Simulation summary

[ωB97X-D3(BJ)] pre-reaction complex of the gas-phase ligand exchange PtHF5 + BH3 → PtH2F4 + BH2F, spin triplet: r(B–F) for the bond made in the reaction = 1.38 Å, MBO(B–F) for the bond formed during the reaction = 0.91